Computed values

compound, space group, theory, unscreened plasma energy ħω_pl [eV], square root of the mean-square Fermi velocity [×10⁶ m/s], density of states at the Fermi level for both spins [per eV per atom], electron-phonon coupling strength, transport electron-phonon coupling constant, phonon energy ħω where cumulative λtr(ω) reaches λtr/2 [meV]
cubic TiW3, "Fm-3m, No. 225", r2SCAN meta-GGA, 7.4, 0.65, 0.78, 0.37, 0.38, 20